Simulation summary

With r2SCAN0, we obtain for RbNbO3 in R3m a calculated lowest direct band-gap energy E_dir of 6.000 eV.
Calculations on Ba2CoSn in R3m with DFT (PBEsol) yield an incompressibility of 15 GPa.
With DFT (PBEsol), we obtain for monoclinic Ag₂Ga₂GeO₆ in C2/m, monoclinic a heat of formation of -1.36 eV/atom.
Calculations on AgAuSe2 in C2/m with r2SCAN+SOC yield a heat of formation of -0.14 eV/atom.
Calculations on cubic barium fluorosilicate (BaSiF₆) in Fm3̄m, cubic with DFT-LDA yield a calculated band-gap energy of 6.76 eV.
With DFT-LDA, we obtain for tetragonal osmium disilicide (OsSi₂) in P4/mmm, tetragonal a near-Fermi-level density of states (DOS, window half-width ≈ 0.2 eV) of 0.212 states/eV per atom, a modulus of rigidity (Hill average) of 102.1 GPa, a Young's modulus E in the Hill approximation of 263.4 GPa, an elastic stiffness constant C11 of 396.6 GPa, an elastic stiffness constant C12 of 97.67 GPa and an elastic stiffness constant C13 of 108.3 GPa.
Calculations on hexagonal ZnAu₂Al in P6₃/mmc, hexagonal with SOGGA yield a volume of 16.6 Å3/atom.
With WC, we obtain for tetragonal ordered SnS₀.₅Se₀.₅ in I4₁/amd, tetragonal (at 2 GPa) (remark: without LO-TO splitting) a maximum zone-center phonon frequency (no LO-TO splitting) of 185 cm-1.
Calculations on rhombohedral ZnAlAsSe in R3m, rhombohedral with DFT (r2SCAN) yield a volume of 22.8 Å3/atom.
With optPBE-vdW, we obtain for P2Te5 in Fdd2 (remark: doubtful: it relaxed to a cell whose proportions differ from the given one's by over 8%) an orientationally averaged effective hole mass (harmonic average) of 1.035 mₑ.
With DD-r2SCANH, we obtain for wurtzite beryllium selenide in P6₃mc, hexagonal (+1.5% biaxial strain in the (11-20) plane) a calculated lowest direct band-gap energy E_dir of 5.456 eV. In the lab, unstrained BeSe (zincblende, F-43m) shows a smallest direct gap of 5.5 eV (direct gap at zone centre).
With rMS-RPBEl, we obtain for tetragonal LiAgB₂S₄ in I4̄, tetragonal a volume of 15.8 Å3/atom.
With hybrid DFT (HSE06), we obtain for BaPt2Cu2 in I4/mmm a calculated band-gap energy of 0.00 eV.
With DFT (r2SCAN), we obtain for SrCa3Te2S2 in Cmmm (+1.5% biaxial strain in the (001) plane) a lattice parameter a of 8.796 Å, a cell length b of 12.62 Å, a unit cell dimension c of 4.296 Å, a density ρ of 3.671 g/cm3, a mean nearest-neighbour (NN) spacing of 3.063 Å and a minimum first-shell distance around Sr of 3.122 Å.
With DFT (r2SCAN), we obtain for trigonal Ti₂CN in P3̄m1, trigonal an electrical resistivity at 300 K of 26.3 μΩ-cm.
Calculations on tetragonal ZrTaSi in I4/mmm, tetragonal (+1.5% shear strain between [001] and [100]) with DFT (r2SCAN) yield a calculated band-gap energy of 0.00 eV.